Computed values

Crystal	Symmetry	Case	Functional	Remark	Result	experiment
ZrCoAs	F$\bar{4}$3m, No. 216	-	RPBE	-	average volume per atom 16.9 Å^3/atom	-
SiTi	Fm$\bar{3}$m, No. 225	-	revPBE	-	Fermi-level density of states 0.280 states/eV per atom; average Fermi velocity 3.195 10⁵ m/s	-
NbCl$_{2}$I$_{2}$	Immm, No. 71	-	r2SCAN+D3(BJ)	-	ρ 4.590 g/cc; mean distance to the closest neighbouring atom 2.527 Å; length of lattice vector a 7.567 Å; b lattice parameter 8.186 Å; unit-cell edge length c 9.757 Å; mean distance d$_{avg}$ of the 2 nearest atoms from the Nb site 2.322 Å	-
BiCuSeO	P4/nmm	at 5 GPa	DFT-HSE06	-	calculated VBM–CBM gap 1.24 eV	BiCuSeO (ZrSiCuAs type, P4/nmm) at ambient pressure: band gap 0.8 eV (approximate)
Co$_{2}$Ni$_{2}$GeSi$_{3}$	Pm, No. 6	-	DFT-PBEsol	-	DOS near E$_{F}$ (about ±0.2 eV) 0.345 states/eV per atom	-
PtNi$_{3}$	Cmmm, No. 65	-	DFT-PBEsol	-	average volume per atom 11.7 Å^3/atom	-
WRuC	R3m, No. 160	-	PET-MAD-S 1.6 (machine-learned potential)	-	G$_{VRH}$ 125.0 GPa; modulus of elasticity (Hill average) 332.3 GPa; c$_{11}$ 447.8 GPa; c$_{12}$ 217.0 GPa; c$_{13}$ 256.6 GPa; c$_{33}$ 604.0 GPa	-
WO$_{2}$ (tungsten dioxide)	P2$_{1}$/c, No. 14	-	DFT-r2SCAN	-	DOS near E$_{F}$ (about ±0.4 eV) 0.149 states/eV per atom	-
Ga$_{4}$Al$_{3}$Sb$_{3}$As$_{4}$	R3m, No. 160	-	DFT-PBEsol	-	calculated VBM–CBM gap 0.00 eV	-
ZrSi$_{2}$N$_{4}$	Pm, No. 6	-	DFT-PBE	-	length of lattice vector a 7.856 Å; b lattice parameter 3.087 Å; unit-cell edge length c 7.864 Å; ρ 3.881 g/cc; mean distance to the closest neighbouring atom 1.801 Å; conventional-cell β 114.1 degrees	-
ordered Rb$_{0.5}$Li$_{0.5}$S	P3m1, No. 156	-	PBE+D3	doubtful: it includes the strain energy of another functional's geometry	heat of formation -0.84 eV per atom	-
ScBiAl2O6	R3	-0.8% uniaxial strain along [0001]	DFT-PBE	-	length of lattice vector a 5.279 Å; unit-cell edge length c 13.26 Å; ρ 6.286 g/cc; mean distance to the closest neighbouring atom 1.971 Å; smallest first-neighbour distance of aluminum 1.886 Å; longest Al–neighbour distance in the first coordination sphere 1.996 Å	-
NiWO4	P2/c	-2% biaxial strain in the (100) plane	DFT-PBE	-	net magnetization 0.33 μB/atom	-
HfZr$_{2}$TiO$_{8}$	I$\bar{4}$, No. 82	uniaxially strained by +3% along [001]	DFT-PBE	-	calculated direct gap E$_{g}$,dir 3.568 eV	-
Rb$_{4}$KNaAu$_{2}$O$_{2}$	P4/mmm, No. 123	(001) biaxial strain, ε = -1.5%	DFT-PBEsol	-	perpendicular strain ε$_{⊥}$ along the (001) normal 0.592 %	-
GeSi$_{2}$	Imma, No. 74	under an applied pressure of 6 GPa	DFT-r2SCAN	without LO-TO splitting	highest optical phonon frequency at Γ 538 1/cm	-